Calculated properties

| Formula | System | Method | Remark | Standard Gibbs free energy change at 25 °C [kJ/mol] |
|---|---|---|---|---|
| the aqueous conversion of [Ag(NH3)(H2O)3]⁺ (roughly tetrahedral, singlet) to [Ag(NH3)(H2O)]⁺ (linear, singlet) | balanced by liquid water | r2SCAN-D4/SMD//B3LYP-D4 with no outer waters | not checked against measurements | -10.7 |
| aqueous conversion of [Co(C4H4O6)(H2O)3] (octahedral, quartet, ligand bound by 1 alcohol OH and 2 carboxyl O, protonated at alcohol O and coordinated alcohol O) to [Co(C4H4O6)(H2O)5] (octahedral, quartet, ligand bound by 1 carboxyl O, protonated at alcohol O ×2) | balanced by liquid water; ligand, in any protonation state: L-tartrate | LC-ωPBE-D3(BJ)/SMD//B3LYP-D4 with no outer waters | not checked against measurements | 17.7 |
| aqueous conversion of [NbO(C2H6O7P2)(OH)(H2O)2] (distorted octahedral, singlet, ligand bound by 2 phosphoryl O, protonated at alcohol O and phosphoryl O ×2) to [NbO(C2H6O7P2)(OH)(H2O)] (octahedral, singlet, ligand bound by 1 alcohol OH and 2 phosphoryl O, protonated at coordinated alcohol O and phosphoryl O ×2) | balanced by liquid water; ligand, in any protonation state: 1-hydroxyethane-1,1-diphosphonate | ωB97M-V/SMD//B3LYP-D4 with no outer waters | not checked against measurements | 9.5 |
| aqueous conversion of [VO(C2O4)(OH)(H2O)2] (distorted octahedral, singlet, ligand bound by 2 carboxyl O) to [VO2(C2HO4)(H2O)2] (octahedral, singlet, ligand bound by 2 carboxyl O, protonated at carboxyl O) | balanced by liquid water; ligand, in any protonation state: oxalate | LC-ωPBE-D3(BJ)/SMD//B3LYP-D4 with no outer waters | not checked against measurements | 8.3 |
| aqueous conversion of [In(C3H11N2)(OH)(H2O)4]³⁺ (octahedral, singlet, ligand bound by 1 amine N, protonated at amine N) to [In(C3H10N2)(H2O)4]³⁺ (octahedral, singlet, ligand bound by 2 amine N) | balanced by liquid water; ligand, in any protonation state: 1,3-diaminopropane | ωB97M-V/SMD//B3LYP-D4 with no outer waters | not checked against measurements | -14.2 |
| aqueous conversion of [ScF(H2O)5]²⁺ (octahedral, singlet) to [ScF(H2O)6]²⁺ (pentagonal bipyramidal, singlet) | reaction balanced with liquid water | LC-ωPBE-D3(BJ)/SMD//B3LYP-D4 with no outer waters | not checked against measurements | 18.6 |
| aqueous conversion of [In(C2H8N2)(OH)(H2O)3]²⁺ (octahedral, singlet, ligand bound by 2 amine N) to [In(C2H8N2)(OH)(H2O)2]²⁺ (trigonal bipyramidal, singlet, ligand bound by 2 amine N) | balanced by liquid water; ligand, in any protonation state: ethylenediamine | PBE0-D3(BJ)/SMD//B3LYP-D4 with no outer waters | not checked against measurements | 16.4 |
| aqueous conversion of [Co(C3H2O4)(H2O)4]⁺ (octahedral, singlet, ligand bound by 2 carboxyl O) to [Co(C3H3O4)(OH)(H2O)4]⁺ (octahedral, quintet, ligand bound by 1 carboxyl O, protonated at carboxyl O) | balanced by liquid water; ligand, in any protonation state: malonate | ωB97M-V/SMD//B3LYP-D4 with no outer waters | not checked against measurements | 50.2 |
| the aqueous conversion of [Co(NH3)(H2O)5]²⁺ (octahedral, quartet) to [Co(NH3)(H2O)4]²⁺ (trigonal bipyramidal, quartet) | balanced by liquid water | ωB97M-V/SMD//B3LYP-D4 with no outer waters | not checked against measurements | 18.9 |
| the aqueous conversion of [Ge(OH)2(H2O)] (trigonal pyramidal, singlet) to [Ge(OH)2] (bent, singlet) | balanced by liquid water | r2SCAN-D4/SMD//B3LYP-D4 with no outer waters | not checked against measurements | 7.5 |
| the aqueous conversion of [Si(H2SiO4)(OH)3]⁻ (tetrahedral, singlet, ligand bound by 1 O, protonated at O ×2) to [Si(H3SiO4)(OH)4]⁻ (trigonal bipyramidal, singlet, ligand bound by 1 O, protonated at O ×3) | balanced by liquid water; ligand, in any protonation state: silicate | LC-ωPBE-D3(BJ)/SMD//B3LYP-D4 with no outer waters | not checked against measurements | 16.9 |
| the aqueous conversion of [SrCl(H2O)7]⁺ (square antiprismatic, singlet) to [SrCl(H2O)6]⁺ (pentagonal bipyramidal, singlet) | balanced by liquid water | LC-ωPBE-D3(BJ)/SMD//B3LYP-D4 with no outer waters | not checked against measurements | -4.1 |
| aqueous conversion of [Sr(H2O)9]²⁺ (tricapped trigonal prismatic, singlet) to [Sr(H2O)7]²⁺ (capped trigonal prismatic, singlet) | reaction balanced with liquid water | PBE0-D3(BJ)/SMD//B3LYP-D4 with no outer waters | not checked against measurements | -6.0 |
| aqueous conversion of [CeO(H2O)6]²⁺ (pentagonal bipyramidal, singlet) to [CeO(H2O)7]²⁺ (dodecahedral, singlet) | reaction balanced with liquid water | ωB97M-V/SMD//B3LYP-D4 with no outer waters | not checked against measurements | 1.4 |
| aqueous conversion of [MoO3(C2H3O2)2(H2O)]²⁻ (distorted octahedral, singlet, ligand bound by 2 carboxyl O) to [MoO3(C2H3O2)2]²⁻ (octahedral, singlet, ligand bound by 3 carboxyl O) | balanced by liquid water; ligand, in any protonation state: acetate | PBE0-D3(BJ)/SMD//B3LYP-D4 with no outer waters | not checked against measurements | -2.5 |
| the aqueous conversion of [Si(C3H2O4)(OH)4]²⁻ (trigonal bipyramidal, singlet, ligand bound by 1 carboxyl O) to [SiO(C3H2O4)(OH)2]²⁻ (tetrahedral, singlet, ligand bound by 1 carboxyl O) | balanced by liquid water; ligand, in any protonation state: malonate | r2SCAN-D4/SMD//B3LYP-D4 with no outer waters | not checked against measurements | 28.0 |
| aqueous conversion of [Co(HPO4)(H2O)5] (octahedral, quartet, ligand bound by 1 phosphoryl O, protonated at phosphoryl O) to [Co(HPO4)(H2O)4] (octahedral, quartet, ligand bound by 2 phosphoryl O, protonated at phosphoryl O) | balanced by liquid water; ligand, in any protonation state: phosphate | ωB97M-V/SMD//B3LYP-D4 with no outer waters | not checked against measurements; a structure keeps a stray imaginary mode | 8.7 |
| aqueous conversion of [Pb(NH3)2(H2O)2]²⁺ (distorted seesaw, singlet) to [Pb(NH3)2(H2O)]²⁺ (trigonal pyramidal, singlet) | reaction balanced with liquid water | r2SCAN-D4/SMD//B3LYP-D4 with no outer waters | not checked against measurements | 5.0 |
| the aqueous conversion of [Ga(C2H4NO2)(H2O)4]²⁺ (octahedral, singlet, ligand bound by 1 amine N and 1 carboxyl O) to [Ga(C2H5NO2)(OH)(H2O)4]²⁺ (octahedral, singlet, ligand bound by 1 carboxyl O, protonated at amine N) | balanced by liquid water; ligand, in any protonation state: glycinate | ωB97M-V/SMD//B3LYP-D4 with no outer waters | not checked against measurements | 6.0 |
| the aqueous conversion of [Cu(NH2OH)(H2O)3]⁺ (roughly seesaw, singlet, ligand bound by 1 amine N, protonated at O on N) to [Cu(NH2OH)(H2O)]⁺ (linear, singlet, ligand bound by 1 amine N, protonated at O on N) | balanced by liquid water; ligand, in any protonation state: hydroxylamine | LC-ωPBE-D3(BJ)/SMD//B3LYP-D4 with no outer waters | not checked against measurements | -8.6 |
| the aqueous conversion of [Sr(NH3)(H2O)8]²⁺ (tricapped trigonal prismatic, singlet) to [Sr(NH3)(H2O)6]²⁺ (capped trigonal prismatic, singlet) | balanced by liquid water | PBE0-D3(BJ)/SMD//B3LYP-D4 with no outer waters | not checked against measurements | -10.3 |
| aqueous conversion of [WO2Cl(OH)2(H2O)]⁻ (distorted octahedral, singlet) to [WO2Cl(OH)2]⁻ (square pyramidal, singlet) | reaction balanced with liquid water | ωB97M-V/SMD//B3LYP-D4 with no outer waters | not checked against measurements | 1.9 |
| aqueous conversion of [HfCl3(OH)(H2O)2] (octahedral, singlet) to [HfCl3(OH)(H2O)3] (pentagonal bipyramidal, singlet) | reaction balanced with liquid water | PBE0-D3(BJ)/SMD//B3LYP-D4 with no outer waters | not checked against measurements | 19.3 |
| the aqueous conversion of [Cu(CH4N2O)(H2O)2]⁺ (distorted T-shaped, singlet, ligand bound by 1 carbonyl O) to [Cu(CH4N2O)(H2O)]⁺ (linear, singlet, ligand bound by 1 carbonyl O) | balanced by liquid water; ligand, in any protonation state: urea | PBE0-D3(BJ)/SMD//B3LYP-D4 with no outer waters | not checked against measurements | -4.9 |
| aqueous conversion of [Sr(C5H7O2)(H2O)6]⁺ (dodecahedral, singlet, ligand bound by 2 carbonyl O) to [Sr(C5H7O2)(H2O)5]⁺ (pentagonal bipyramidal, singlet, ligand bound by 2 carbonyl O) | balanced by liquid water; ligand, in any protonation state: acetylacetonate | r2SCAN-D4/SMD//B3LYP-D4 with no outer waters | not checked against measurements | 7.8 |
| the aqueous conversion of [ZrF(OH)3(H2O)2] (distorted octahedral, singlet) to [ZrF(OH)3(H2O)3] (pentagonal bipyramidal, singlet) | balanced by liquid water | PBE0-D3(BJ)/SMD//B3LYP-D4 with no outer waters | not checked against measurements | 35.3 |
| aqueous conversion of [Sn(NH3)(OH)(H2O)3]⁺ (roughly square pyramidal, singlet) to [Sn(NH3)(OH)(H2O)2]⁺ (seesaw, singlet) | reaction balanced with liquid water | ωB97M-V/SMD//B3LYP-D4 with no outer waters | not checked against measurements | -16.3 |
| aqueous conversion of [Cu(C2H7NO)2(H2O)2]²⁺ (octahedral, doublet, ligand bound by 2 alcohol OH and 2 amine N, protonated at coordinated alcohol O ×2) to [Cu(C2H7NO)2(H2O)3]²⁺ (octahedral, doublet, ligand bound by 1 alcohol OH and 2 amine N, protonated at alcohol O and coordinated alcohol O) | balanced by liquid water; ligand, in any protonation state: ethanolamine | LC-ωPBE-D3(BJ)/SMD//B3LYP-D4 with no outer waters | not checked against measurements | 18.5 |
| the aqueous conversion of [Ce(OH)(H2O)7]²⁺ (dodecahedral, doublet) to [Ce(OH)(H2O)5]²⁺ (octahedral, doublet) | balanced by liquid water | r2SCAN-D4/SMD//B3LYP-D4 with no outer waters | not checked against measurements; Ce's f orbital was held fixed, which can move it by several kJ/mol | 11.9 |
| aqueous conversion of [Cr(HO2)(OH)(H2O)4]⁺ (octahedral, quartet, ligand bound by 1 O, protonated at O) to [Cr(O2)(H2O)4]⁺ (octahedral, quartet, ligand bound by 2 O) | balanced by liquid water; ligand, in any protonation state: peroxide | ωB97M-V/SMD//B3LYP-D4 with no outer waters | not checked against measurements | 5.6 |
| aqueous conversion of [WF6]⁻ (octahedral, doublet) to [WF6(H2O)]⁻ (pentagonal bipyramidal, doublet) | reaction balanced with liquid water | PBE0-D3(BJ)/SMD//B3LYP-D4 with no outer waters | not checked against measurements | 38.8 |
| aqueous conversion of [Ge(C2O4)(OH)3(H2O)]⁻ (distorted octahedral, singlet, ligand bound by 2 carboxyl O) to [Ge(C2O4)(OH)3]⁻ (trigonal bipyramidal, singlet, ligand bound by 2 carboxyl O) | balanced by liquid water; ligand, in any protonation state: oxalate | ωB97M-V/SMD//B3LYP-D4 with no outer waters | not checked against measurements | -12.4 |